Computed values

strained cells' levels (r2SCAN, without spin-orbit coupling) predicts that Sn₁₁PbN₁₆ (P4̄m2) (temperature: 300, bands: hse06, carriers: electrons, doping: 19) has a conduction-band deformation potential of 8.0 eV.
DFT-r2SCAN predicts that KLiO (Cmce) (temperature: 300, carriers: electrons, doping: 19) has a conduction-band deformation potential of 2.6 eV, an ε_∞ (AMSET input) of 2.8, a static dielectric constant used in AMSET of 9.3, an effective polar optical phonon energy of 42 meV and a longitudinal modulus M passed to AMSET of 59 GPa.
strained cells' levels (r2SCAN, without spin-orbit coupling) predicts that TlScS2 (R-3m) (temperature: 600, bands: hse06, carriers: electrons, doping: 19) has a conduction-band deformation potential of 4.1 eV.
strained cells' levels (r2SCAN, without spin-orbit coupling) predicts that YHTe (P6̄m2) (temperature: 300, bands: hse06, carriers: electrons, doping: 19) has a conduction-band deformation potential of 3.0 eV.
strained cells' levels (r2SCAN, without spin-orbit coupling) gives BiCaRb₂I (P4/nmm) (temperature: 300, bands: hse06, carriers: electrons, doping: 19) a conduction-band deformation potential of 1.1 eV.
strained cells' levels (r2SCAN, without spin-orbit coupling) gives ordered Cd₀.₇₅Zn₀.₂₅Te (I4̄2m) (temperature: 300, bands: hse06, carriers: electrons, doping: 19) a conduction-band deformation potential of 5.7 eV.
strained cells' levels (r2SCAN, without spin-orbit coupling) gives ScLiTe₂ (R3̄m) (temperature: 600, bands: hse06, carriers: electrons, doping: 19) a conduction-band deformation potential of 2.5 eV.
strained cells' levels (r2SCAN, without spin-orbit coupling) gives BaMg2Bi2 (P-3m1) (temperature: 300, bands: hse06, carriers: electrons, doping: 19) a conduction-band deformation potential of 2.4 eV.
strained cells' levels (r2SCAN, without spin-orbit coupling) predicts that MgBa₃GeN₄ (Pnna) has a conduction-band deformation potential of 1.7 eV.
strained cells' levels (r2SCAN, without spin-orbit coupling) gives sulvanite NbCu₃S₄ (temperature: 600, bands: hse06, carriers: electrons, doping: 21) a conduction-band deformation potential of 2.5 eV.
strained cells' levels (r2SCAN, without spin-orbit coupling) predicts that zinc-blende InP (temperature: 300, bands: hse06, carriers: electrons, doping: 19) has a conduction-band deformation potential of 6.4 eV.
strained cells' levels (r2SCAN, without spin-orbit coupling) gives WPdCu₂Se₄ (P4̄2m) (temperature: 300, bands: hse06, carriers: electrons, doping: 19) a conduction-band deformation potential of 2.2 eV.
strained cells' levels (r2SCAN, without spin-orbit coupling) gives defect chalcopyrite Ga₂ZnTe₄ (temperature: 300, bands: hse06, carriers: electrons, doping: 19) a conduction-band deformation potential of 1.3 eV.
strained cells' levels (r2SCAN, without spin-orbit coupling) gives HgZn3Te4 (I-42m) (temperature: 300, bands: hse06, carriers: electrons, doping: 19) a conduction-band deformation potential of 6.7 eV.
strained cells' levels (r2SCAN, without spin-orbit coupling) predicts that CdBaAsI (P3̄m1) (temperature: 300, bands: hse06, carriers: electrons, doping: 19) has a conduction-band deformation potential of 3.7 eV.
strained cells' levels (r2SCAN, without spin-orbit coupling) gives TaCu₃Te₄ (P4̄3m) (temperature: 300, bands: hse06, carriers: electrons, doping: 19) a conduction-band deformation potential of 2.1 eV.